DFT results

crystal & space group & system & theory & remark & result \\
\hline
Al$_4$Ga$_4$P$_3$As$_5$ & Pm, No. 6 & -0.8% [010] uniaxial strain & DFT-PBEsol & - & lattice constant a 6.840 Å; lattice constant b 3.909 Å; lattice constant c 12.98 Å; density 4.089 g/cm³; mean distance to the nearest neighbour 2.394 Å; shortest distance from P to its first shell of neighbours 2.364 Å \\
BST 50/50 & Cm, No. 8 & - & MACE-MPA-0 (machine-learned potential) & - & volume 12.9 Å³/atom \\
AuCs$_3$S & P6$_3$/mmc, No. 194 & - & DFT-r2SCAN & - & mean electron mass 0.60 m_e \\
Hf3ZrS8 & C2/m & +1% uniaxial strain along [001] & PBE+D3(BJ) & doubtful & mean electron mass 0.57 m_e \\
ZrHf$_2$Pb$_3$O$_9$ & P4/mmm, No. 123 & - & SevenNet-l3i5 (machine-learned potential) & - & volume 14.5 Å³/atom \\
Ni$_9$PtFeMn & P3m1, No. 156 & biaxially strained by -0.8% in the (0001) plane & DFT-PBEsol & - & strain normal to the (0001) plane 0.490 % \\
In$_2$PCl & P$\bar{6}$m2, No. 187 & - & HSE06@PBE & - & theoretical band gap 1.06 eV \\
Sc2Ge2Te5 & P-3m1 & - & PET-OMat-S (machine-learned potential) & doubtful: it includes the strain energy of another functional's geometry & energy of formation -0.66 eV/atom \\